SrIn2UBr8 [P-1] by r²SCAN+U => average Bader charge of Sr 1.61 e, average Bader charge of In 0.76 e, average Bader charge of U 2.24 e, average Bader charge of Br -0.67 e
CaMg2Pd2As2 [R-3m] by r²SCAN => average Bader charge of Ca 1.44 e, average Bader charge of Mg 1.60 e, average Bader charge of Pd -1.01 e, average Bader charge of As -1.30 e
MgNiCo5O12 [P1] by r²SCAN+U+rVV10 => average Bader charge of Mg 1.77 e, average Bader charge of Ni 1.49 e, average Bader charge of Co 1.61 e, average Bader charge of O -0.94 e
CuF3 [P6322] by r²SCAN => average Bader charge of Cu 1.78 e, average Bader charge of F -0.59 e
Sr2InIrO6 [P21/c] by r²SCAN => average Bader charge of Sr 1.63 e, average Bader charge of In 1.99 e, average Bader charge of Ir 2.05 e, average Bader charge of O -1.22 e
RaAgAmTe3 [Cmcm] by r²SCAN+rVV10 => average Bader charge of Ag 0.02 e, average Bader charge of Ra 1.45 e, average Bader charge of Am 1.47 e, average Bader charge of Te -0.98 e
Cr2Se3 [R-3c] by r²SCAN => average Bader charge of Cr 1.26 e, average Bader charge of Se -0.84 e
CaPt4Ga6 [P-6m2] by r²SCAN => average Bader charge of Ca 1.45 e, average Bader charge of Pt -1.27 e, average Bader charge of Ga 0.61 e